Formula, Symmetry, System, experiment, Method, Remark, Result
Ca-Pb compound CaPb₃, "Pm3̄m, cubic", -, -, r2SCAN, -, bulk modulus B 42 GPa
SrBi₂Ta₂O₉ (strontium bismuth tantalate), "I4/mmm, tetragonal", (1 0 5)-oriented surface, -, r2SCAN, -, γ_surf 0.97 J m⁻²
argutite (germanium dioxide), -, -, bulk modulus 265 GPa (rutile), r2SCAN, -, bulk modulus B 252 GPa
Zr-Zn compound Zr₂Zn, "I4/mmm, tetragonal", (1 0 2)-oriented surface, -, r2SCAN, -, γ_surf 1.83 J m⁻²
indium aluminum oxide In₃AlO₆, "R3̄, rhombohedral", -, -, r2SCAN, -, ΔEf -2.19 eV atom⁻¹
lanthanum vanadium nitride LaVN₃, "P1, triclinic", -, -, Boltzmann equation in r²SCAN, -, "coherence fraction κC/(κP + κC) at 300 K from r2SCAN BTE calculations 3.11 %; ratio of κL in the most conductive direction to that in the least conductive at 300 K (Boltzmann transport, r²SCAN) 1.65; smallest eigenvalue of the κL tensor at 300 K (r2SCAN-BTE) 5.25 W m-1 K-1; average relative linewidth ⟨Γ/ω⟩ at 300 K from the r2SCAN phonon Boltzmann equation 1.54 %; isotropic average of the lattice thermal conductivity tensor at 300 K (Boltzmann transport, r2SCAN meta-GGA) 6.83 W m-1 K-1; average lattice thermal conductivity at 300 K for a grain size of 20 nm (r2SCAN) 2.76 W m-1 K-1"
Ti₉GeO₂₀, "C2/m, monoclinic", -, -, HSE06, -, theoretical energy gap including spin-orbit interaction 3.36 eV
(1 1 1) A15 Nb₃Si surface, -, -, -, r2SCAN, -, γ_surf 2.16 J m⁻²
Ga3SiCN3, P3m1, temperature: 300, -, Boltzmann equation in r²SCAN, -, "isotropic average of the lattice thermal conductivity tensor at 300 K (Boltzmann transport, r2SCAN meta-GGA) 159.60 W m-1 K-1; κ_lat along the lowest-conductivity axis (T = 300 K, r²SCAN) 119.8 W m-1 K-1; ratio of κL in the most conductive direction to that in the least conductive at 300 K (Boltzmann transport, r²SCAN) 1.50; average relative linewidth ⟨Γ/ω⟩ at 300 K from the r2SCAN phonon Boltzmann equation 0.20 %; coherence fraction κC/(κP + κC) at 300 K from r2SCAN BTE calculations 0.00 %"
Fe3B, Cmcm, -, Fe3B (phase not stated): saturation magnetisation 1.6 T (298 K), r2SCAN, -, site magnetic moment (max.) 2.74 μ_B; magnetization 2.13 T; unsigned degree of spin polarisation at EF 15 %; E(lowest non-FM order) − E(FM) 131 meV per magnetic atom
ZrTe2, P-3m1, -, density 6.38 g/cm³, vdW-DF-cx, -, volumetric mass density 6.65 g/cm³; E_compound − E_competing phases -44 meV/atom; DOS at the Fermi level 0.35 per eV per atom
barium zirconium oxide Ba₄Zr₃O₁₀, "I4/mmm, tetragonal", -, -, r2SCAN, without LO-TO splitting, highest optical phonon frequency at Γ 697 cm⁻¹